Computed values

[MACE-MPA-0 (machine-learned potential)] orthorhombic Ca2PtSn (space group Cmc21, orthorhombic): lowest optical phonon at the zone centre (negative if imaginary) = 54.04 cm⁻¹
[MACE-MPA-0 (machine-learned potential)] rhombohedral InGe3O6H3 (space group R3m, rhombohedral) (remark: doubtful: it relaxed to a cell whose proportions differ from the given one's by over 8%): lowest optical phonon at the zone centre (negative if imaginary) = -197.3 cm⁻¹